{"compound": "SiGe (F-43m) with 6.25% of the Ge atoms replaced by Al (1.5×10²¹ cm⁻³)", "system": "periodically doped ordered alloy, neutral impurities, r2SCAN cell parameters from before doping, excluding SOC", "method": "r2SCAN", "remark": "not checked against measurements", "depth of E_F below the valence-band edge for rigid undoped-host bands with the same hole count [eV]": 0.451, "D(E_F) for rigid bands of the pure host at matched hole density [per eV per cm³]": 5.5e+21}